Compound  Symmetry  System  Functional  Remark  Result  measured
InAl6P6As  No. 160  -  DFT-PBEsol  -  transverse speed of sound in a polycrystal 3.774 km/s; elastic Debye temperature 450.4 K  -
AgAlGe  No. 216  -  DFT-PBEsol  -  density 6.026 g/cm³; mean distance to the nearest neighbour 2.648 Å; lattice constant a 6.115 Å; mean distance from the Ag site to its 4 nearest neighbours 2.648 Å  -
magnesium nitride (Mg3N2)  No. 167  -  DFT-r2SCAN  -  lattice constant a 5.378 Å; lattice constant c 14.25 Å; density 2.817 g/cm³; mean distance to the nearest neighbour 2.086 Å; shortest distance from N to its first shell of neighbours 2.086 Å; longest distance from N to its first shell of neighbours 2.196 Å  Mg3N2 (Ia-3): density 2.71 g/cm³ (specific gravity)
BCl3  P63/m  at 3 GPa  HSE06+D3  -  lowest optical phonon at the zone centre (negative if imaginary) 57.10 cm⁻¹  -
RbNaAsH  No. 156  -  PBEsol on HSE06 bands+SOC  -  electron mobility at 300 K (mean over directions) 104.4 cm²/(V s); electron mobility at 300 K (in the basal plane) 127.5 cm²/(V s); electron mobility at 300 K (along c) 58.17 cm²/(V s)  -
CrAu4  No. 12  +3% (001) biaxial strain  HISS  -  volume 17.7 Å³/atom  -
CdSn3O4  No. 25  -  DFT-HSE06  doubtful: it includes the strain energy of another functional's geometry  formation energy -1.10 eV/atom  -
ordered Mg0.5Cd0.5SiP2  No. 82  +1.2% (001) biaxial strain  HISS  -  lowest optical phonon at the zone centre (negative if imaginary) 100.2 cm⁻¹  -